{"formula": "Sc2GeSiO7", "sg": "#8", "case": "N substituting for O (site 3 of 5), 4.76% N substitution", "xc": "PBEsol", "net spin moment of the cell [μB]": 1, "largest spin moment on one atom [μB]": 0.495}
{"formula": "Ti2La2SiO9", "sg": "#12", "case": "neutral vacancy on the La sublattice (7-fold site), 28-atom supercell", "xc": "PBEsol", "net spin moment of the cell [μB]": 2.999, "largest spin moment on one atom [μB]": 0.620}
{"formula": "Al3PAs2", "sg": "#156", "case": "S substituting for P, 1 of 4 replaced", "xc": "PBEsol", "remark": "doubtful", "net spin moment of the cell [μB]": 0.219, "largest spin moment on one atom [μB]": 0.007}
{"formula": "sodium octafluoroprotactinate (Na3PaF8)", "sg": "#139", "case": "Cd substituting for Na (site 1 of 2), 1 of 6 replaced", "xc": "PBEsol", "net spin moment of the cell [μB]": 1, "largest spin moment on one atom [μB]": 0.401}
{"formula": "TiSrLiH6", "sg": "#216", "case": "vanadium substituting for Ti, 1 of 4 replaced", "xc": "PBE", "net spin moment of the cell [μB]": 5, "largest spin moment on one atom [μB]": 1.953}
{"formula": "W4SSe7", "sg": "#156", "case": "In substituting for W (site 1 of 4), 1 of 12 replaced", "xc": "LDA", "remark": "doubtful", "net spin moment of the cell [μB]": 0.042, "largest spin moment on one atom [μB]": 0.007}
{"formula": "nitratine (nitrate of soda)", "case": "Ge substituting for N, 25% Ge substitution", "xc": "PBE+D3(BJ)", "net spin moment of the cell [μB]": 1, "largest spin moment on one atom [μB]": 0.368}
{"formula": "K4I3Cl", "sg": "#221", "case": "neutral vacancy on the K sublattice (next to 2 Cl and 4 I), 32-atom supercell", "xc": "PBE", "remark": "doubtful: the moment doesn't fit the electron count, so bands are partly filled on this k-mesh", "net spin moment of the cell [μB]": 0.631, "largest spin moment on one atom [μB]": 0.053}
{"formula": "Mo3WO12", "sg": "#6", "case": "P substituting for O (site 4 of 12), 2.08% P substitution", "xc": "rVV10", "net spin moment of the cell [μB]": 1, "largest spin moment on one atom [μB]": 0.264}
{"formula": "Sr2NCl", "sg": "R-3m", "case": "neutral Sr vacancy, under +1% of biaxial strain in the (0001) plane, 28-atom cell", "xc": "PBE", "net spin moment of the cell [μB]": 2, "largest spin moment on one atom [μB]": 0.490}
{"formula": "zinc iron oxide (ZnFe2O4)", "sg": "#141", "case": "neutral vacancy on the O sublattice, 28-atom supercell", "xc": "optB88-vdW", "remark": "doubtful: the moment doesn't fit the electron count, so bands are partly filled on this k-mesh", "net spin moment of the cell [μB]": 0.734, "largest spin moment on one atom [μB]": 3.772}
{"formula": "Ti2LaKO6", "sg": "#38", "case": "neutral vacancy on the Ti sublattice, 30-atom supercell", "xc": "PBE", "net spin moment of the cell [μB]": 4, "largest spin moment on one atom [μB]": 0.609}